| formula | symmetry | method | plasma frequency [eV] | RMS Fermi velocity [×10⁵ m/s] | ρλ [×10⁻¹⁶ Ω m²] | minimum unscreened plasma frequency [eV] | highest plasma frequency ωp in any direction [eV] | resistivity–mean free path product along the best axis [×10⁻¹⁶ Ω m²] |
|---|---|---|---|---|---|---|---|---|
| Sc5IrGa2 | I4/mcm | DFT-r2SCAN | 1.85 | 2.09 | 32.2 | 1.62 | 1.96 | 28.6 |
| Hf2ZrPd | P4/mmm | DFT-r2SCAN | 3.97 | 3.99 | 13.2 | 3.83 | 4.04 | 13.1 |
| Ba2NiAs2 | C2/m | r2SCAN+rVV10 | 1.99 | 2.47 | 35.5 | 0.83 | 3.08 | 17.4 |
| Hf2Rh3Al | P-3m1 | DFT-r2SCAN | 2.59 | 2.74 | 22.3 | 2.40 | 2.69 | 20.9 |
| InSbTe2 | R3m | r2SCAN+rVV10 | 0.85 | 4.37 | 326 | 0.84 | 0.86 | 277 |
| YCo2Ge2 | P4/nmm | DFT-r2SCAN | 2.70 | 2.70 | 20.3 | 1.59 | 3.11 | 15.9 |
| Sc6SiSe2S3 | C2/m | DFT-r2SCAN | 3.80 | 4.90 | 17.9 | 3.50 | 4.19 | 15.3 |
| Au2InSb | Amm2 | DFT-r2SCAN | 7.32 | 11.1 | 10.6 | 6.37 | 7.84 | 9.42 |
| V3Mo3Si2 | Pmm2 | DFT-r2SCAN | 3.33 | 3.94 | 18.1 | 2.79 | 3.88 | 13.3 |
| BaNi4Sb2 | R-3m | DFT-r2SCAN | 3.52 | 4.25 | 17.9 | 1.34 | 4.20 | 12.6 |
| Eu3TaO6 | R-3 | DFT-r2SCAN | 0.34 | 0.22 | 103 | 0.27 | 0.37 | 90.1 |
| Ba2Au3In | Fmmm | DFT-r2SCAN | 3.36 | 4.32 | 21.4 | 2.69 | 3.87 | 17.5 |